DFT results

DFT (PBEsol) run on Ti4S3O3 in C2 finished: mean density of states in a window of roughly ±0.2 eV centred on E_F = 0.634 states/eV per atom, spin polarization ratio near the Fermi energy = -10.85 %, highest spin moment of any atom = 0.201 μB
PBEsol+SOC run on VInO2 in R-3m, #166 finished: mean density of states in a window of roughly ±0.2 eV centred on E_F = 0.820 states/eV per atom, highest spin moment of any atom = 1.598 μB, magnitude of the largest atomic orbital magnetic moment = 0.057 μB
OFR2 run on NbWMo2 in P4/mmm, #123 finished: mean density of states in a window of roughly ±0.2 eV centred on E_F = 0.478 states/eV per atom, mean Fermi speed = 7.297 10⁵ m/s
DFT (LDA) run on ZrVW2 in P4/mmm finished: mean density of states in a window of roughly ±0.2 eV centred on E_F = 1.142 states/eV per atom, mean Fermi speed = 4.371 10⁵ m/s
hybrid DFT (HSE06) run on LaPd2B2C in I4/mmm, #139 finished: mean density of states in a window of roughly ±0.2 eV centred on E_F = 0.283 states/eV per atom
DFT (LDA) run on TaNbCr4 in F-43m, #216, in the HfNbCr4 lattice finished: mean density of states in a window of roughly ±0.2 eV centred on E_F = 1.127 states/eV per atom
PBEsol+SOC run on CsPtH2 in Cmcm, on the lattice of FrPtH2 (remark: doubtful: the k-mesh, or the interpolation on it, may be too coarse) finished: mean density of states in a window of roughly ±0.2 eV centred on E_F = 0.154 states/eV per atom
DFT (PBEsol) run on CaMgZnAl in F-43m, #216, at p = 1.5 GPa finished: mean density of states in a window of roughly ±0.2 eV centred on E_F = 0.299 states/eV per atom, mean Fermi speed = 9.257 10⁵ m/s
hybrid DFT (HSE06) run on Ti3NbZn2 in P4/mmm, #123 finished: mean density of states in a window of roughly ±0.2 eV centred on E_F = 0.856 states/eV per atom
DFT (r2SCAN) run on Mo2RuAl in P4mm, #99 finished: mean density of states in a window of roughly ±0.2 eV centred on E_F = 0.774 states/eV per atom, mean Fermi speed = 3.048 10⁵ m/s, unscreened plasma energy averaged over polarisation directions = 4.257 eV, basal-plane Drude plasma energy ħω_p = 4.557 eV, free-carrier plasma energy in the c direction = 3.580 eV, orientationally averaged ρλ figure of merit = 11.23 10⁻¹⁶ Ω m²
DFT (r2SCAN) run on Mg3Pt2Au in P4/mmm, #123 finished: mean density of states in a window of roughly ±0.2 eV centred on E_F = 0.230 states/eV per atom
r2SCAN+D3(BJ)+SOC run on W2C in Pnnm finished: mean density of states in a window of roughly ±0.2 eV centred on E_F = 0.469 states/eV per atom
WC run on HfNbF6 in Fm-3m, #225 (remark: doubtful: a missing or small moment may come from starting with too little spin, or none) finished: mean density of states in a window of roughly ±0.2 eV centred on E_F = 1.227 states/eV per atom
DFT (r2SCAN) run on Ru2Si3 in P-3m1 finished: mean density of states in a window of roughly ±0.2 eV centred on E_F = 0.500 states/eV per atom, unscreened plasma energy averaged over polarisation directions = 6.161 eV, basal-plane Drude plasma energy ħω_p = 6.538 eV, free-carrier plasma energy in the c direction = 5.327 eV, orientationally averaged ρλ figure of merit = 8.796 10⁻¹⁶ Ω m², basal-plane ρλ = 7.973 10⁻¹⁶ Ω m²
DFT (r2SCAN) run on TiPdNiGa in F-43m, #216 finished: mean density of states in a window of roughly ±0.2 eV centred on E_F = 0.785 states/eV per atom, mean Fermi speed = 3.178 10⁵ m/s
TPSS run on ZrNbF6 in Fm-3m, #225, in the TiNbF6 lattice (remark: doubtful: a missing or small moment may come from starting with too little spin, or none) finished: mean density of states in a window of roughly ±0.2 eV centred on E_F = 0.939 states/eV per atom